First-principles data

Calculations on Ta3ZnB8 (#191) with DFT-PBEsol yield a ΔH_f of -0.47 eV/atom.
With DFT-r2SCAN, we obtain for NbTa3Cu4O12 (#5) a ΔH_f of -2.24 eV/atom.
Calculations on TlCu4Mg (#216) with DFT-r2SCAN yield a ΔH_f of 0.01 eV/atom.
With PET-MAD-S 1.6 (machine-learned potential), we obtain for MgLi2GeTe4 (#82) a ΔH_f of -0.75 eV/atom.
Calculations on Zn2MgSe3 (#186) with OFR2 yield a ΔH_f of -0.92 eV/atom.
Calculations on WHf2N (#71) with DFT-PBEsol yield a ΔH_f of -0.66 eV/atom.
With DFT-HSE06, we obtain for SnRhMnTi (#216) a ΔH_f of -0.31 eV/atom.
Calculations on Ni2AuZn (Cmmm) with PET-OMat-S (machine-learned potential) yield a ΔH_f of -0.09 eV/atom.
Calculations on In2Ag2GeO6 (#12) with DFT-HSE06 yield a ΔH_f of -1.19 eV/atom.
With DFT-HSE06, we obtain for Na3Ba3AsSb2 (P-62m) a ΔH_f of -0.99 eV/atom.
Calculations on CdHfZn4 (P6/mmm) with DFT-HSE06 (remark: doubtful: it includes the strain energy of another functional's geometry) yield a ΔH_f of -0.14 eV/atom.
With MACE-MPA-0 (machine-learned potential), we obtain for GaAl2Co2Si (#74) a ΔH_f of -0.38 eV/atom.